At the LC-ωPBE + transition-state theory with a kT/h prefactor level, a •Si≡Si2O dangling-bond center close to the interface in HfO₂/nitrided SiO₂/Si(001) (0.4 Å into the Si from interface 1, the upper (001) face of Si against SiO2, total charge 0, reaction: Si• + H2 → Si-H + H) (remark: one path at one site in one model; the released atom ends up bonded, not free; the same calculation in HSE06 missed its lab check) shows a log10 of the zero-point-corrected forward rate per second (at 125 °C) of 4.2 and a log10 of the zero-point-corrected forward rate per second (at 400 °C) of 8.0.